Computed values

(110)-oriented LiNbO6W surface [P-421m], top layer O, then 2 O, from the bulk band edges | r2SCAN | electron affinity χ: 4.83 eV
(10-11)-oriented F6Ni2Sr surface [P-31m], top layer F, then F and Ni | r2SCAN+U | μ_loc (topmost Ni atoms): 1.71 μB